HfF4 adsorbed on α-cristobalite SiO2(101) with 4.9 single silanols per nm², coverage 0.61 per nm², intact | ωB97M-V//r2SCAN+rVV10 (remark: the same calculation in r2SCAN+rVV10 missed its lab check) | adsorption energy (negative if bound) -1.66 eV